Simulation summary

bare tetragonal SrTiO3(001), TiO2-ended, ordered monolayer of C6H6O (R-OH → RO* + H*, R = phenyl, H* on a surface anion), molecular coverage 2.2 nm⁻², 2 per periodic cell; rev-vdW-DF2; average number of molecule–surface bonds 1.5 per molecule; bond length ⟨r(O_mol–Ti_surf)⟩ 1.88 Å; adsorbate–surface C–Ti bond length 2.75 Å
clean NiAl(110), ordered monolayer of the thiol C6HF5S (R-SH → RS* + ½ H2, R = pentafluorophenyl), molecular coverage 2.89 nm⁻², 1 per periodic cell; rev-vdW-DF2; average number of molecule–surface bonds 3 per molecule; bond length ⟨r(S_mol–Ni_surf)⟩ 2.29 Å; adsorbate–surface S–Al bond length 2.58 Å
clean Al(111), ordered monolayer of C6H6O (R-OH → RO* + ½ H2, R = phenyl), molecular coverage 3.63 nm⁻², 1 per periodic cell; rev-vdW-DF2; average number of molecule–surface bonds 1 per molecule; adsorbate–surface O–Al bond length 1.77 Å
clean W(110), ordered monolayer of the phosphonic acid C6H2F5O3P (R-PO(OH)2 → RPO3H* + ½ H2, R = pentafluorophenyl), molecular coverage 4.04 nm⁻², 2 per periodic cell; rev-vdW-DF2; average number of molecule–surface bonds 3 per molecule; bond length ⟨r(O_mol–W_surf)⟩ 2.27 Å
clean Ir(111), ordered monolayer of the carboxylic acid C13H10O2 (R-COOH → RCOO* + ½ H2, R = biphenyl-4-yl), molecular coverage 3.93 nm⁻², 2 per periodic cell; rev-vdW-DF2; average number of molecule–surface bonds 2 per molecule; bond length ⟨r(O_mol–Ir_surf)⟩ 2.11 Å
bare WC(0001), ending in W, ordered monolayer of the phosphonic acid C6H7O3P (R-PO(OH)2 → RPO3H* + ½ H2, R = phenyl), 3.9 molecules per nm², 2 per cell; rev-vdW-DF2; average number of molecule–surface bonds 3 per molecule; bond length ⟨r(O_mol–W_surf)⟩ 2.25 Å
clean Mo(110), ordered monolayer of the thiol C7H8S (R-SH → RS* + ½ H2, R = benzyl), molecular coverage 4.77 nm⁻², 2 per periodic cell; rev-vdW-DF2; average number of molecule–surface bonds 3 per molecule; bond length ⟨r(S_mol–Mo_surf)⟩ 2.47 Å